Calculated properties

tetragonal LuIr2Ge2(100) (P4/nmm) | r2SCAN | work function φ: 4.37 eV
UAl3 (P63/mmc) | r2SCAN | ρ: 6.73 g/cm^3 | energy relative to competing phases: 24 meV/atom | atomisation energy per atom: 4.32 eV per atom | DOS at the Fermi level: 0.72 per eV per atom; vs experiment: UAl3 (Pm-3m): density 6.7 g/cm³ (293 K)